DFT results

When the gas-phase dissociative ionization e⁻ + MoCl3(NEtMe) → MoCl3⁺ + NEtMe + 2 e⁻ is calculated with r2SCAN-D4//ωB97X-D3(BJ) (remark: not checked against measurements), the 0 K thermochemical threshold energy is 11.65 eV.
When the gas-phase dissociative ionization e⁻ + Ir(acac)3 → Ir(acac)2 + acac⁺ (rearranged) + 2 e⁻ (acac: acetylacetonato) is calculated with r2SCAN-D4//ωB97X-D3(BJ) (remark: not checked against measurements), the 0 K thermochemical threshold energy is 11.80 eV.
We ran B2GP-PLYP-D3(BJ)//ωB97X-D3(BJ) on the gas-phase dissociative ionization e⁻ + SnCl3(acac) → SnCl2(acac)⁺ + Cl + 2 e⁻ (acac: acetylacetonato) (remark: not checked against measurements) and found that its 0 K thermochemical threshold energy is 10.05 eV.
We ran ωB97M-V//ωB97X-D3(BJ) on the ZrI⁺ + Cl + 2e⁻ channel in electron ionization of gaseous ZrClI (remark: not checked against measurements) and found that its 0 K thermochemical threshold energy is 11.79 eV.
When the gas-phase dissociative ionization e⁻ + ZnCl2 → ZnCl + Cl⁺ + 2 e⁻ is calculated with B2GP-PLYP-D3(BJ)//ωB97X-D3(BJ) (remark: not checked against measurements), the 0 K thermochemical threshold energy is 17.19 eV.
When the formation of Cl⁻ and neutral MoO2Cl(py) by DEA to MoO2Cl2(py) in the gas phase (py: pyridine) is calculated with r2SCAN-D4//ωB97X-D3(BJ) (remark: not checked against measurements), the 0 K thermochemical threshold energy is -0.12 eV.
We ran PBE0-D3(BJ)//ωB97X-D3(BJ) on the gas-phase dissociative ionization e⁻ + MoCp2H2 → MoCpH2 + Cp⁺ + 2 e⁻ (remark: not checked against measurements) and found that its 0 K thermochemical threshold energy is 13.13 eV.
We ran ωB97M-V//ωB97X-D3(BJ) on the gas-phase dissociative ionization e⁻ + IrCp(C2H4) → Ir(C2H4) + Cp⁺ + 2 e⁻ (remark: not checked against measurements) and found that its 0 K thermochemical threshold energy is 12.16 eV.
We ran PBE0-D3(BJ)//ωB97X-D3(BJ) on the gas-phase dissociative electron attachment e⁻ + Ga(allyl)2 → Ga(allyl) + allyl⁻ (remark: not checked against measurements) and found that its 0 K thermochemical threshold energy is 0.19 eV.
We ran CCSD(T)//ωB97X-D3(BJ) on dissociative ionization of gaseous SiH3OO to O2⁺ + SiH3 + 2e⁻ by electron impact (parent molecule: silylperoxyl radical) (remark: not checked against measurements) and found that its 0 K thermochemical threshold energy is 14.13 eV.
When the gas-phase ion-pair formation e⁻ + SiF2(NH3) → SiF(NH3)⁺ + F⁻ + e⁻ is calculated with CCSD(T)//ωB97X-D3(BJ) (remark: not checked against measurements), the 0 K thermochemical threshold energy is 9.09 eV.
When the gas-phase dissociative ionization e⁻ + PH(CF3) → P(CF3)⁺ (rearranged) + H + 2 e⁻ is calculated with B2GP-PLYP-D3(BJ)//ωB97X-D3(BJ) (remark: not checked against measurements), the 0 K thermochemical threshold energy is 11.38 eV.